Simulation summary

## BaAs3 in C2/m
r2SCAN+rVV10 results
volume: 27.4 A^3/atom

## Ca2MnP2 in No. 72
PBE results
ΔEf: -0.96 eV per atom

## AgCo3CrSe5 in No. 160
r²SCAN results
volume: 21.3 A^3/atom

## CsBaCl3 in Cmcm
PBE results
total magnetic moment per atom: 0.00 μ_B/atom

## PbCu2O2 in No. 15
r²SCAN results
density: 8.09 g/cm3
energy above the convex hull of competing phases: 9 meV atom⁻¹
cohesion energy: 4.05 eV per atom

## FeCmO3 in No. 62
r2SCAN+U results
volume: 11.8 A^3/atom

## YTaN2 in No. 194, compare: mixture
PBEsol results
V_PBEsol: 11.82 A^3/atom
E_f (PBEsol): -1.629 eV per atom

## FeGe2Se5 in No. 20
r²SCAN results
volume: 26.0 A^3/atom

## CuHS in P213
HSEsol results
volume: 16.4 A^3/atom

## Sb2OCl8 in No. 12
r2SCAN+D4 results
calculated VBM–CBM gap: 1.73 eV

## Ta2S4I in No. 164
r2SCAN+rVV10 results
ΔEf: -0.99 eV per atom

## Cs3LiSn4 in No. 63
HSE06 results
calculated VBM–CBM gap: 0.56 eV

## KMnMoF6 in No. 216
r²SCAN results
volume: 15.8 A^3/atom

## Ca2Sn2Si3O12 in I41/acd, compare: mixture
LDA results
V_LDA: 11.54 A^3/atom
LDA formation energy: -2.865 eV per atom

## Sr2YbSbO6 in No. 14
PBEsol results
Hubbard-I promotion energy of an f electron into empty conduction states: 7.2 eV

## Ra2FeMoO6 in Fm-3m
r²SCAN results
largest atom-resolved magnetic moment: 3.73 μ_B
saturation magnetic polarisation Js: 0.34 T
absolute DOS spin polarization at EF: 100 %
lowest energy among non-FM spin configurations, referenced to FM: 17 meV per magnetic atom

## Li2V5F12 in P2
PBE results
ΔEf: -2.54 eV per atom

## Al3AsP2 in No. 36
DD-RSH-CAM with spin-orbit coupling results
calculated Eg^dir − Eg (DD-RSH-CAM): 0.32 eV

## BaSrTc2O6 in No. 123
r²SCAN results
density: 6.72 g/cm3
energy above the convex hull of competing phases: 6 meV atom⁻¹
cohesion energy: 5.76 eV per atom

## MnFe3B in No. 38
r²SCAN results
total magnetic moment per atom: 0.00 μ_B/atom

## LiCoO2 in I-42d
r²SCAN results
largest atom-resolved magnetic moment: 2.61 μ_B
saturation magnetic polarisation Js: 0.00 T

## YCo2NiZn2 in No. 191
r²SCAN results
largest atom-resolved magnetic moment: 1.82 μ_B
saturation magnetic polarisation Js: 0.00 T
absolute DOS spin polarization at EF: 0.0 %
lowest energy among non-FM spin configurations, referenced to FM: -7 meV per magnetic atom

## Li3Mn2OsO6 in No. 12
r²SCAN results
ΔEf: -1.82 eV per atom

## BaCuSc(CN2)3 in No. 173
r2SCANh results
volume: 14.1 A^3/atom

## MnTaO4 in Pc
PBE results
largest atom-resolved magnetic moment: 3.10 μ_B
saturation magnetic polarisation Js: 0.00 T
lowest energy among non-FM spin configurations, referenced to FM: -27 meV per magnetic atom

## CsVF3 in No. 221
HSE06 results
volume: 15.8 A^3/atom

## BeMnCl4 in No. 82
r2SCAN+U results
calculated VBM–CBM gap: 5.02 eV

## Nb2Ni2In in No. 65, non-spin-polarized
r²SCAN results
ΔEf: -0.17 eV per atom

## Na2NiFeO4 in No. 10
r²SCAN results
volume: 10.0 A^3/atom

## spinel CdFe2O4 in Fd-3m
r2SCAN+rVV10 results
bulk modulus K: 174 GPa

## LaSb3F12 in No. 8
r2SCAN+D3 results
calculated minimum direct energy gap: 5.50 eV

## Al3VO6 in No. 2
r2SCAN+U results
bulk modulus K: 247 GPa